HfF4(100), reaction Hf* + 4 F* + 3 H(Me2amd)(g) → Hf vacancy + HfF(Me2amd)3(g) + 3 HF(g) (Me2amd = N,N'-dimethylacetamidinate) at a top Hf atom (originally bonded to 6 F), A = 1.52 nm² per surface cell by r2SCAN+rVV10 (remark: this method missed its lab check on which materials etch) => overall reaction energy per removed atom 4.89 eV
bare (010) face of beta-phase Ga2O3, reaction Ga* + 3 HCOOH(g) → Ga vacancy holding 3 H + Ga(HCOO)3(g) at a top Ga atom (originally bonded to 3 O), A = 1.37 nm² per surface cell by rev-vdW-DF2//r2SCAN+rVV10 (remark: r2SCAN+rVV10 missed its lab check on which materials etch; the surface is metastable, as it has a lower form) => overall reaction energy per removed atom -3.13 eV
ZrF4(100) in the β phase, reaction Zr* + 4 F* + Hhfac(g) → Zr vacancy + ZrF3(hfac)(g) + HF(g) at a top Zr atom (originally bonded to 6 F), A = 1.54 nm² per surface cell by ωB97M-V//r2SCAN+rVV10 (remark: r2SCAN+rVV10 missed its lab check on which materials etch) => overall reaction energy per removed atom 3.37 eV
GaF3(01-12) surface with one added formula unit of GaF3, reaction Ga* + 3 F* + Al(CH3)3(g) → GaF2(CH3)(g) + AlF(CH3)2(g) at the added Ga atom (originally bonded to 6 F), A = 2.01 nm² per surface cell by RPBE//r2SCAN+rVV10 (remark: r2SCAN+rVV10 missed its lab check on which materials etch) => overall reaction energy per removed atom -0.62 eV
bulk NiCl2 (R-3m), etch reaction NiCl2(s) + 2 iPrOH(g) → Ni(OiPr)2(g) + 2 HCl(g) by ωB97M-V//r2SCAN+rVV10 (remark: only r2SCAN+rVV10 has a lab check's verdict) => overall reaction energy per removed atom 4.13 eV
fluorinated rutile SnO2(110) surface with F coverage of 9.3 nm⁻², reaction Sn* + 4 F* + 4 HCl(g) → Sn vacancy + SnCl4(g) + 4 HF(g) at a top Sn atom (originally bonded to 5 O and 1 F), A = 1.29 nm² per surface cell by r2SCAN+rVV10 (remark: this method missed its lab check on which materials etch; sensitive to the slab's thickness; the last uptake includes an O atom's return to its site) => overall reaction energy per removed atom 4.50 eV
fluorinated monoclinic ZrO2(-111), with 18.0 F per nm², reaction Zr* + 4 F* + 3 Si(CH3)3(OCH3)(g) → Zr vacancy + ZrF(OCH3)3(g) + 3 SiF(CH3)3(g) at a top Zr atom (originally bonded to already come out onto the surface, 6.4 Å from its site, and has 6 F), in a rebuilt form of the surface, 1.33 nm² cell by rev-vdW-DF2//r2SCAN+rVV10 (remark: r2SCAN+rVV10 missed its lab check on which materials etch; the surface has many rebuilt forms, and lower ones may exist; the surface is metastable, as it has a lower form) => overall reaction energy per removed atom 1.77 eV
non-crystalline HfF4, reaction Hf* + 4 F* + 3 Al(CH3)3(g) → Hf vacancy + HfF(CH3)3(g) + 3 AlF(CH3)2(g) at a top Hf atom (originally bonded to 6 F), A = 1.39 nm² per surface cell by RPBE//r2SCAN+rVV10 (remark: r2SCAN+rVV10 missed its lab check on which materials etch; one site of one small amorphous model) => overall reaction energy per removed atom 1.54 eV
chlorinated monoclinic HfO2(-111), with 9.2 Cl per nm², reaction Hf* + 4 Cl* + 4 HCOOH(g) → Hf vacancy + Hf(HCOO)4(g) + 4 HCl(g) at a top Hf atom (originally bonded to 4 O and 3 Cl), 1.31 nm² cell by ωB97M-V//r2SCAN+rVV10 (remark: r2SCAN+rVV10 missed its lab check on which materials etch; includes the strain of a crowded layer; may include a rearrangement of the surface) => overall reaction energy per removed atom 1.50 eV
α-AlF3(01-12) with a single AlF3 ad-unit, reaction Al* + 3 F* + H2(g) → AlHF2(g) + HF(g) at the added Al atom (originally bonded to 5 F), A = 1.92 nm² per surface cell by r2SCAN+rVV10 (remark: this method missed its lab check on which materials etch) => overall reaction energy per removed atom 5.14 eV
fluorinated w-ZnO(10-10) (11.9 F/nm²), reaction Zn* + 2 F* + NH3(g) → Zn vacancy + ZnF2(NH3)(g) at a top Zn atom (originally bonded to 4 F and 1 O), A = 1.34 nm² per surface cell by HSE06-D3(BJ)//r2SCAN+rVV10 (remark: not checked against measurements; the surface is metastable, as it has a lower form) => overall reaction energy per removed atom 1.66 eV
SnF4(001), reaction Sn* + 4 F* + 2 Sn(acac)2(g) → Sn vacancy + SnF2(acac)2(g) + 2 SnF(acac)(g) at a top Sn atom (originally bonded to 6 F), A = 1.65 nm² per surface cell by r2SCAN+rVV10 (remark: this method missed its lab check on which materials etch) => overall reaction energy per removed atom 3.06 eV
bulk solid phase of MgCl2 (R-3m), etch reaction MgCl2(s) + HI(g) → MgClI(g) + HCl(g) by r2SCAN+rVV10 => overall reaction energy per removed atom 2.64 eV
bulk solid phase of ZnCl2 (Pna21), etch reaction ZnCl2(s) + H(Me2amd)(g) → ZnCl(Me2amd)(g) + HCl(g) (Me2amd = N,N'-dimethylacetamidinate) by HSE06-D3(BJ)//r2SCAN+rVV10 (remark: only r2SCAN+rVV10 has a lab check's verdict) => overall reaction energy per removed atom 2.12 eV
bulk CoCl2 (R-3m), etch reaction CoCl2(s) + 2 PEt3(g) → CoCl2(PEt3)2(g) by HSE06-D3(BJ)//r2SCAN+rVV10 (remark: only r2SCAN+rVV10 has a lab check's verdict; another spin state is close in energy) => overall reaction energy per removed atom -0.70 eV
LiF(100), reaction Li* + F* + NH3(g) → Li vacancy + LiF(NH3)(g) at a top Li atom (originally bonded to 5 F), 1.18 nm² cell by r2SCAN+rVV10 (remark: not checked against measurements) => overall reaction energy per removed atom 3.33 eV